Computed values

[MS0] ZrRuGa (P-62m): volume = 16 A^3/atom
[MACE-MPA-0 (machine-learned potential)] ZrMoNiSi3 (Amm2): lowest optical phonon frequency at Γ (imaginary shown as negative) = 116.8 cm-1